Q: What does hybrid DFT (HSE06) give for lithium scandate (LiScO2) [P41212]?
A: The calculated energy band gap is 5.76 eV.